First-principles data

Task: estimate the GFN1-xTB (tight binding) result for PbGeSi₁₄ [P-42m, tetragonal].
Answer: lowest zone-center optical phonon frequency (negative if imaginary) 54.30 1/cm

Task: estimate the GFN1-xTB (tight binding) result for ordered W₀.₅Mo₀.₅SSe [P-6m2, hexagonal] (+3% equibiaxial strain in (0001), other strain components zero) (remark: doubtful: it relaxed to a cell whose proportions differ from the given one's by over 8%).
Answer: lowest zone-center optical phonon frequency (negative if imaginary) 19.75 1/cm